Calculated properties

compound & space group & method & result \\
\hline
LaZn2AlSi & Imm2 & r2SCAN & elastic constant (C44) 68.1 GPa; elastic constant (C55) 64.3 GPa; elastic constant (C66) 55.1 GPa \\
Ca2AuIn3 & Pmm2, No. 25 & r2SCAN & elastic constant (C11) 57.4 GPa; elastic constant (C12) 22.6 GPa; elastic constant (C13) 19.2 GPa; elastic constant (C22) 121 GPa; elastic constant (C23) 44.4 GPa; elastic constant (C33) 127 GPa \\
YNiAs2 & P4/nmm, No. 129 & r2SCAN & elastic constant (C11) 164 GPa; elastic constant (C12) 48.7 GPa; elastic constant (C13) 83.0 GPa; elastic constant (C33) 145 GPa; elastic constant (C44) 51.7 GPa; elastic constant (C66) 44.3 GPa \\
ScMnNi4 & F-43m, No. 216 & r2SCAN & elastic constant (C11) 247 GPa; elastic constant (C12) 122 GPa; elastic constant (C44) 87.6 GPa \\
Fe3Pd3Pt2 & Cmmm, No. 65 & r2SCAN & elastic constant (C11) 279 GPa; elastic constant (C12) 150 GPa; elastic constant (C13) 172 GPa; elastic constant (C22) 271 GPa; elastic constant (C23) 169 GPa; elastic constant (C33) 259 GPa \\
Ti2CoSi2 & C2/m & r2SCAN & elastic constant (C46) -6.1 GPa \\
BaMnV2O8 & C2/m, No. 12 & r²SCAN+U & elastic constant (C46) -6.5 GPa \\
SrP3 & C2/m & r2SCAN & elastic constant (C46) 9.6 GPa \\
Ca2Ni12P7 & P-6, No. 174 & r2SCAN & elastic constant (C11) 280 GPa; elastic constant (C12) 127 GPa; elastic constant (C13) 115 GPa; elastic constant (C33) 245 GPa; elastic constant (C44) 56.2 GPa \\
Sr2Cu4GaGe3 & P-4m2 & r2SCAN & elastic constant (C11) 145 GPa; elastic constant (C12) 26.2 GPa; elastic constant (C13) 61.9 GPa; elastic constant (C33) 121 GPa; elastic constant (C44) 50.0 GPa; elastic constant (C66) 35.1 GPa \\
Zr4NbGa3 & I4/mcm, No. 140 & r2SCAN & elastic constant (C11) 224 GPa; elastic constant (C12) 84.1 GPa; elastic constant (C13) 78.0 GPa; elastic constant (C33) 183 GPa; elastic constant (C44) 37.5 GPa; elastic constant (C66) 89.3 GPa \\
Co4AsP3 & Pm, No. 6 & r2SCAN & elastic constant (C46) -2.8 GPa \\
gadolinium monosilicide (GdSi) & Pnma, No. 62 & r2SCAN & elastic constant (C11) 157 GPa; elastic constant (C12) 59.4 GPa; elastic constant (C13) 49.1 GPa; elastic constant (C22) 175 GPa; elastic constant (C23) 35.4 GPa; elastic constant (C33) 179 GPa \\
Ca2YWO6 & P2_1/c, No. 14 & r²SCAN+U & elastic constant (C44) 61.5 GPa; elastic constant (C55) 60.5 GPa; elastic constant (C66) 89.5 GPa; elastic constant (C15) 0.2 GPa; elastic constant (C25) -2.7 GPa; elastic constant (C35) -1.4 GPa \\
CaLaMgTaO6 & Pc, No. 7 & r2SCAN & elastic constant (C46) 2.7 GPa \\
Ag6HfF12 & R-3, No. 148 & r2SCAN & elastic constant (C11) 70.6 GPa; elastic constant (C12) 51.2 GPa; elastic constant (C13) 53.4 GPa; elastic constant (C33) 87.0 GPa; elastic constant (C44) 8.6 GPa; elastic constant (C14) -0.4 GPa \\